SCAN+rVV10 predicts that SnSi5 (Imm2) (remark: doubtful) has an electron band mass of 0.26 m_0. DFT (r2SCAN) predicts that ordered GaP0.8Sb0.2 (Imm2) ((100) biaxial strain, ε = -0.5%) has a calculated Eg of 0.96 eV. PET-OMAD-S (machine-learned potential) gives Ta3Ga (Pm-3n) a cell volume per atom of 16.8 Å³ per atom. r2SCANh gives GaAl5N5P (R3) a calculated Eg of 3.37 eV. DFT (PBEsol) gives ScGa4AlSb6 (P3m1) a calculated Eg of 0.33 eV. DFT (PBEsol) gives half-Heusler TiPtGe (F-43m) (+2% uniaxial strain along [111], other dimensions held) a calculated Eg of 0.82 eV. DFT (PBEsol) gives CdHg4S3Te2 (R3m) a lowest ω_opt(Γ) (< 0 if imaginary) of 16.57 cm⁻¹. DFT (PBEsol) predicts that Cu3Sn2S2 (R-3m) has a bulk modulus K of 64 GPa.